First-principles data

r2SCAN meta-GGA gives CrRh2Ge in I4/mmm a ρλ along the worst axis of 32.9 ×10⁻¹⁶ Ω m². r2SCAN meta-GGA predicts that ZrY4 in I4/m has a ρλ along the worst axis of 30.5 ×10⁻¹⁶ Ω m² and a spin polarization P of the electric current of 11 %. r2SCAN meta-GGA predicts that Fe4HfB in P6/mmm has a ρλ along the worst axis of 15.2 ×10⁻¹⁶ Ω m² and a spin polarization P of the electric current of 36 %. r2SCAN meta-GGA predicts that Hf2CuZn in Amm2 has a ρλ along the worst axis of 21.6 ×10⁻¹⁶ Ω m². r2SCAN meta-GGA predicts that Sc4AgAu2Zn in R-3m has a ρλ along the worst axis of 14.4 ×10⁻¹⁶ Ω m². r2SCAN meta-GGA gives Al3Cu2NiSc2Y in Amm2 a ρλ along the worst axis of 16.0 ×10⁻¹⁶ Ω m². r2SCAN meta-GGA predicts that Sc3Ni2Au in P4/mmm has a ρλ along the worst axis of 9.38 ×10⁻¹⁶ Ω m². r2SCAN meta-GGA predicts that PtTaSi in P-62m has a ρλ along the worst axis of 27.2 ×10⁻¹⁶ Ω m². r2SCAN meta-GGA gives NbW3Mo4 in Pmmm a ρλ along the worst axis of 8.93 ×10⁻¹⁶ Ω m². r2SCAN meta-GGA predicts that W2Zr4C3P3 in C2/c has a ρλ along the worst axis of 32.1 ×10⁻¹⁶ Ω m². r2SCAN meta-GGA gives PuNp2U3N6 in C2/m a ρλ along the worst axis of 51.5 ×10⁻¹⁶ Ω m². r2SCAN meta-GGA gives Y8C4Bi in C2/m a ρλ along the worst axis of 74.3 ×10⁻¹⁶ Ω m² and a spin polarization P of the electric current of 27 %. r2SCAN meta-GGA predicts that CoWP in Pnma has a ρλ along the worst axis of 43.9 ×10⁻¹⁶ Ω m². r2SCAN meta-GGA gives Mg7Y in P-6m2 a ρλ along the worst axis of 16.5 ×10⁻¹⁶ Ω m². r2SCAN meta-GGA predicts that Zn3IrSr4 in Pmm2 has a ρλ along the worst axis of 62.4 ×10⁻¹⁶ Ω m². r2SCAN meta-GGA predicts that Al2AuTi3 in P4/mmm has a ρλ along the worst axis of 31.2 ×10⁻¹⁶ Ω m².